First-principles data

At the HSE06 hybrid DFT level, Ge5Sn [P2_1/m] ((001)-plane biaxial strain: +1.5%) shows a theoretical E_gap of 0.00 eV.
According to rSCAN, SrMg6As2 [P4/mmm] (at 3 GPa) (remark: doubtful) has a density of electronic states g(E) within roughly 0.2 eV on either side of the Fermi level of 0.373 states/eV per atom.
At the r2SCAN+D3(BJ) level, NbW3S5Te3 [P3m1] (+3% biaxial strain in the (0001) plane) shows a V/N of 21.8 A^3/atom.
At the r2SCAN meta-GGA level, TaVIr10 [Imm2] (+3.6% biaxial strain in the (001) plane, other dimensions held) shows a mean nearest-neighbour distance of 2.748 Å, a shortest center-to-vertex distance in the Ta coordination polyhedron of 2.786 Å and a longest center-to-vertex distance in the Ta coordination polyhedron of 2.900 Å.